First-principles data

r2SCAN+U shifted to the HSE06 gap gives Na4CrSbO6 (C2) a refractive index at 589 nm normal to the ab plane of 1.78, a refractive index nb at 589 nm of 1.86 and a refractive index at 589 nm for light polarized along a of 1.87.
r2SCAN meta-GGA predicts that ZrNbPd14 (P4/mmm) has a Zr 4d electron count per atom (filled states) of 2.7, a mean energy of the filled zirconium 4d states measured from the Fermi level of -3.24 eV, a Nb 4d electron count per atom (filled states) of 3.9, a mean energy of the filled niobium 4d states measured from the Fermi level of -3.24 eV, a Pd 4d electron count per atom (filled states) of 9.3 and a mean energy of the filled palladium 4d states measured from the Fermi level of -2.73 eV.